Simulation summary

At the ωB97X-D3(BJ) level, gaseous Mo(EtCp)H2 (name: (ethylcyclopentadienyl)dihydridomolybdenum) shows a vibrational zero-point energy of 4.164 eV.

According to ωB97X-D3(BJ), gaseous CHF2Br (name: bromodifluoromethane) has a vibrational zero-point energy of 0.627 eV, a lowest vibrational frequency in the harmonic approximation of 318 1/cm and a highest vibrational frequency in the harmonic approximation of 3163 1/cm.